When the gas-phase reaction ReO3(OEt) → ReO3 + OEt is calculated with ωB97M(2)//PBE0-D3(BJ) (remark: not checked against measurements), the bond dissociation enthalpy at 298 K is 409.2 kJ mol⁻¹.